| Compound | Symmetry | Functional | Average hole effective mass (HSE06) [m0] |
|---|---|---|---|
| strontium metaborate | Pbcn, orthorhombic | HSE06 with spin-orbit coupling where it matters, averaged at 300 K, over all directions | 3.20 |